Computed values

formula, space group, functional, remark, result
monoclinic BaSr₄N₂Te₂, No. 12, MS-B86bl, doubtful, electron band mass 0.24 m₀
trigonal Au₂CrO₂, No. 164, MS-PBEl, -, spin polarization around the Fermi energy 85.28 %; highest spin magnetic moment among all atomic sites 2.679 Bohr magnetons